Calculated properties

Crystal & System & Functional & Remark & Result \\
\hline
MgZnO2 (Pmc21) with W on 6.25% of the Mg sites (1.3×10²¹ cm⁻³) & ordered alloy, periodic array of neutral dopants, at the undoped r2SCAN lattice, site symmetry m, no spin-orbit coupling & HSE06 on r²SCAN geometries & not checked against measurements; another form is close in energy, and other methods may prefer it; one dopant per cell can't show mixed charge states & number of itinerant carriers in the host bands per dopant 0.00 \\
Ge-doped anatase TiO2 (I41/amd) with 6.25% of the Ti sites substituted (1.8×10²¹ cm⁻³) & regularly spaced neutral dopants, constrained to the pristine r2SCAN cell, no SO coupling & HSE06 on r²SCAN geometries & not checked against measurements & number of itinerant carriers in the host bands per dopant 0.00; calculated E_g (undoped host) 3.605 eV; calculated bandgap from the top of the filled bands to the bottom of the empty bands in the doped cell, on the sampled k-mesh 3.630 eV \\
cubic BN (F-43m) with Ge on 1.56% of the N sites (1.3×10²¹ cm⁻³) & periodic array of neutral dopants, at the undoped r2SCAN lattice, site symmetry 3m, no spin-orbit coupling & HSE06 on r²SCAN geometries & not checked against measurements; another form is close in energy, and other methods may prefer it; one dopant per cell can't show mixed charge states & number of itinerant carriers in the host bands per dopant 0.00 \\
cubic In2O3 (Ia-3) doped with 1.9×10²¹ cm⁻³ B (6.25% of the In sites) & neutral impurity under periodic boundary conditions, site surrounded by 6 O, site-symmetry group 1, cell held at the undoped r2SCAN lattice, without spin-orbit coupling & LAK on r²SCAN geometries & not checked against measurements; another form is close in energy, and other methods may prefer it & number of itinerant carriers in the host bands per dopant 0.00 \\
4H-SiC (space group P6₃mc) with 1.56% of the C atoms replaced by O (7.6×10²⁰ cm⁻³) & neutral dopants periodically arranged on quasi-cubic sites (4 Si neighbors, C_s symmetry), undoped lattice constants from r2SCAN, SOC omitted & LAK on r²SCAN geometries & not checked against measurements; another form is close in energy, and other methods may prefer it; one dopant per cell can't show mixed charge states & number of itinerant carriers in the host bands per dopant 0.00 \\
Sn_Ti-doped TiO2 anatase (I41/amd) at 3.12% Ti-site occupancy (9.1×10^20 cm^-3) & regularly spaced neutral dopants, constrained to the pristine r2SCAN cell, no SO coupling & TASK on r²SCAN geometries & not checked against measurements & number of itinerant carriers in the host bands per dopant 0.00 \\
Se-doped 2H-MoTe2 (P63/mmc, 6.25% of Te sites substituted, 1.6×10²¹ cm⁻³) & bulk layered material, ordered neutral dopants, lattice constants fixed at pristine r2SCAN+rVV10 values, SOC neglected & TASK on r²SCAN+rVV10 geometries & not checked against measurements & number of itinerant carriers in the host bands per dopant 0.00 \\
GaN (P63mc) with F on 1.39% of the N sites (6.1×10²⁰ cm⁻³) & periodic array of neutral dopants, at the undoped r2SCAN lattice, site symmetry m, no spin-orbit coupling & TASK on r²SCAN geometries & not checked against measurements; another form is close in energy, and other methods may prefer it; one dopant per cell can't show mixed charge states & number of itinerant carriers in the host bands per dopant 0.00 \\
heavily hafnium-doped GaAs (F-43m, 1.4×10²¹ dopant atoms/cm³ on 6.25% of the gallium sites) & regularly spaced neutral dopants, constrained to the pristine r2SCAN cell, no SO coupling & r²SCAN & not checked against measurements; one dopant per cell can't show mixed charge states & number of itinerant carriers in the host bands per dopant 0.00 \\
monoclinic Ga2O3 (β phase, C2/m) with a substitutional As density of 6.3×10²⁰/cm³ (1.67% of the Ga lattice sites) & neutral dopants periodically arranged on C_s sites with 6-fold oxygen coordination, undoped lattice constants from r2SCAN, SOC omitted & TASK on r²SCAN geometries & not checked against measurements; another form is close in energy, and other methods may prefer it; one dopant per cell can't show mixed charge states & number of itinerant carriers in the host bands per dopant 0.00 \\
Si_Ti-doped TiO2 anatase (I41/amd) at 1.56% Ti-site occupancy (4.6×10^20 cm^-3) & regularly spaced neutral dopants, constrained to the pristine r2SCAN cell, no SO coupling & LAK on r²SCAN geometries & not checked against measurements & number of itinerant carriers in the host bands per dopant 0.00 \\